DFT results

At the optB88-vdW//rev-vdW-DF2 level, the reaction CH2NH* → CH2* + NH* on Rh(111) (remark: not checked against measurements) shows a ΔE of reaction with adsorbates at infinite separation of -0.19 eV.